at 0 K, r²SCAN+rVV10 gives V2Mo3O14 (C2) a largest clamped electro-optic coefficient of 12.27 pm/V, a largest n³r at constant strain of 119.1 pm/V and a clamped (n³r/ε)_max with ε along the field of 10.24 pm/V.
r²SCAN+rVV10 gives rosiaite (PbSb2O6) a B0 of 110 GPa.
r²SCAN+rVV10 gives HgGaAlSiAs4 (I-4) an atomic volume of 23.1 Å³/atom.
r²SCAN+rVV10 gives ScZrN2 (P6_3/mmc) a width of the transparency window above the lowest plasmon of 0.05 eV, a width of the energy window where the principal components of Re ε differ in sign of 0.13 eV, a chroma √(a*² + b*²) of 16, a L* of 61, a red–green coordinate a* of 2 and a colour coordinate b* of -16.
r²SCAN gives GaS (R3m) (carriers: electrons, per-atom: 0.05) a Tc at 0.05 e/atom electron doping (r2SCAN) of 10.7 K, an anisotropic Tc at a doping of 0.05 electrons per atom (r2SCAN) of 11.0 K, a r2SCAN λep at 0.05 e⁻/atom doping of 0.96 and a logarithmic average phonon frequency ω_log at a doping of 0.05 electrons per atom in r2SCAN of 14.5 meV.
r²SCAN gives Be2Ga2O5 (Ima2) a calculated min. direct gap of 2.93 eV.
r²SCAN+rVV10 gives Cs2TlP7 (Cm) a pressure dependence of the mean index of refraction d⟨n⟩/dP of 100.20 10⁻³ per GPa, a max. AOFM for longitudinal acoustic waves of 474.50 10⁻¹⁵ s³/kg and a highest value of the Brillouin figure n⁷p²/(ρv) of 3426.2 10⁻⁹ m² s/kg.
r²SCAN predicts that HfOs (Pm-3m) has a magnetization M of 0.00 Bohr magnetons per atom.
r²SCAN, of the electrons alone, at long wavelengths gives GeSi2O6 (P212121) an optical anisotropy Δn of 0.011 and a refractive index of 1.543.
r²SCAN predicts that the Sc3Zr2N4(10-17) surface (R-3m) has a specific surface energy of 1.59 J/m2.
G₀W₀@r²SCAN gives KNbTe2 (P31m) a fast impact-ionisation onset E_onset (electrons, G0W0) of 2.4 eV, an onset energy of fast impact ionization for holes (G0W0) of 2.4 eV, a hot-electron lifetime 15 eV above the conduction band edge (G0W0) of 0.48 fs and a calculated G0W0 band gap used for the impact ionization rates of 0.84 eV.
r²SCAN+rVV10 predicts that SrSn4Te5 (I4) has a G-modulus of 23 GPa and a Young's modulus of 57 GPa.
r²SCAN+rVV10 predicts that ordered Mg0.5Cd0.5Se2 (R-3) has an atomic volume of 23.3 Å³/atom.
phonons at Γ and the response to a field (r²SCAN+U) predicts that PbCu2O2 (C2/c) (temperature: 900, bands: hse06, carriers: electrons, doping: 19) has a low-frequency dielectric constant used as input to AMSET of 13.9 and an effective energy of the polar optical phonons of 28 meV.
r²SCAN+rVV10 gives YAsO3 (P2_1/c) a pressure dependence of the mean index of refraction d⟨n⟩/dP of 11.12 10⁻³ per GPa, a max. AOFM for longitudinal acoustic waves of 12.00 10⁻¹⁵ s³/kg and a highest value of the Brillouin figure n⁷p²/(ρv) of 339 10⁻⁹ m² s/kg.
HSE predicts that BaAu2SnTe4 (C222_1) (temperature: 300) has a lattice contribution to the thermal conductivity at room temperature, maximum over all directions (Boltzmann transport, HSE06) of 0.57 W/(m K), an average isotopically pure lattice thermal conductivity at room temperature (BTE, HSE06) of 0.39 W/(m K), a fraction of the scattering of heat-carrying phonons arising from four-phonon (4ph) processes in an HSE06 Boltzmann transport calculation at room temperature of 16.7 %, a κ-weighted median phonon MFP (HSE06, BTE, 300 K) of 11.7 nm, a BTE-calculated a-axis lattice thermal conductivity κL at room temperature at the HSE06 level of 0.57 W/(m K) and a κ_lat along the b axis at room temperature from the phonon Boltzmann equation in HSE06 of 0.30 W/(m K).